DFT results

1. CsCl-type LaMg: MS2 electronic DOS in a window of about ±0.2 eV centered on the Fermi energy 0.984 states/eV per atom, mean Fermi speed 3.658 10⁵ m/s
2. Co₃Cu₅Ru₂ (P-6m2, no. 187): WC electronic DOS in a window of about ±0.2 eV centered on the Fermi energy 0.833 states/eV per atom, spin polarisation of the electronic states near the Fermi level -14.91 %, highest spin moment of any atom 1.381 μ_B
3. Ge₂NiPt (Pmc2₁, no. 26), (001) in-plane biaxial strain of +1.2%: PBE electronic DOS in a window of about ±0.2 eV centered on the Fermi energy 0.305 states/eV per atom, mean in-plane stress (negative in compression) 2.060 GPa
4. GeMn₅NiSn (Amm2, no. 38): TPSS electronic DOS in a window of about ±0.2 eV centered on the Fermi energy 0.780 states/eV per atom, spin polarisation of the electronic states near the Fermi level 3.50 %, highest spin moment of any atom 2.079 μ_B
5. Co3NiSi4 (R3), on the lattice of Co3PtSi4: PBE electronic DOS in a window of about ±0.2 eV centered on the Fermi energy 0.422 states/eV per atom
6. CrFe4 (C2/m), +2.4% uniaxial strain along [001]: PBEsol (remark: doubtful) electronic DOS in a window of about ±0.2 eV centered on the Fermi energy 0.844 states/eV per atom, spin polarisation of the electronic states near the Fermi level 26.91 %, highest spin moment of any atom 2.262 μ_B, energy difference ΔE with respect to the unstrained lattice 6.329 meV/atom, uniaxial tensile stress (negative in compression) 7.717 GPa
7. Ga₂Y (P6/mmm, no. 191): revTPSS electronic DOS in a window of about ±0.2 eV centered on the Fermi energy 0.409 states/eV per atom, mean Fermi speed 6.508 10⁵ m/s
8. CsCl-type CuZr, (111) in-plane biaxial strain of -1.5%: PBE (remark: doubtful) electronic DOS in a window of about ±0.2 eV centered on the Fermi energy 1.251 states/eV per atom